First-principles data

Mg<sub>3</sub>Ir<sub>2</sub>CuIn<sub>3</sub> in P-62m, #189, (10-10) surface plane, 6.6 Å thin film | TM (remark: doubtful: it includes the strain energy of another functional's geometry) | surface energy: 1.59 J/m²
Sc<sub>2</sub>In<sub>2</sub>GaN<sub>5</sub> in C2/m, #12, (100) surface plane, 18.4 Å thin film | r²SCAN | surface energy: 2.77 J/m²
Sr2P in R-3m, (11-20) surface, 11.1 Å film | HISS (remark: doubtful: it includes the strain energy of another functional's geometry) | surface energy: 0.61 J/m²
CuBiS<sub>2</sub> in Fdd2, #43, (100) surface plane, 7.6 Å thin film | r2SCAN+D4 | surface energy: 0.30 J/m²
Ca<sub>6</sub>SeTe<sub>5</sub> in C2/m, #12, (010) surface plane, 13.2 Å thin film | PBEsol | surface energy: 0.66 J/m²
Mg<sub>2</sub>PdAl in P6<sub>3</sub>/mmc, #194, (0001) surface plane, 12.9 Å thin film | r2SCAN+SOC (remark: doubtful: it includes the strain energy of another functional's geometry) | surface energy: 0.84 J/m²
Sr<sub>2</sub>O<sub>5</sub>I in C2, #5, (100) surface plane, 4.5 Å thin film | vdW-DF-cx (remark: doubtful: it includes the strain energy of another functional's geometry) | surface energy: 1.24 J/m²
Sc2RhPd in P4/mmm, (110) surface, 4.5 Å film | PBEsol | surface energy: 1.43 J/m²
Ag<sub>3</sub>Cu in P4/nmm, #129, (101) surface plane, 8.4 Å thin film | r²SCAN | surface energy: 1.18 J/m²
Sc4PdZnGa2 in R-3m, (11-20) face, 9.3 Å thick film | HSE06 (remark: doubtful: it includes the strain energy of another functional's geometry) | surface energy: 1.37 J/m²
CaYPt<sub>4</sub>Sn<sub>2</sub> in P-6m2, #187, (11-20) surface plane, 9.0 Å thin film | HSE06 (remark: doubtful: it includes the strain energy of another functional's geometry) | surface energy: 1.20 J/m²
U<sub>2</sub>N<sub>2</sub>Te in I4/mmm, #139, (101) surface plane, 7.3 Å thin film | LDA | surface energy: 1.49 J/m²
Mg<sub>2</sub>Pd<sub>3</sub>Sn in P-3m1, #164, (10-10) surface plane, 15.6 Å thin film | PBEsol | surface energy: 1.26 J/m²
SrAuP in P-6m2, #187, (11-20) surface plane, 8.5 Å thin film | PET-OMat-S (machine-learned potential) | surface energy: 0.70 J/m²
K<sub>2</sub>CaSn<sub>2</sub>S<sub>4</sub> in C2/m, #12, (100) surface plane, 13.0 Å thin film | PET-OMAD-S (machine-learned potential) | surface energy: 0.33 J/m²
ScCuOS in R-3m, #166, (11-20) surface plane, 3.6 Å thin film | r²SCAN | surface energy: 0.80 J/m²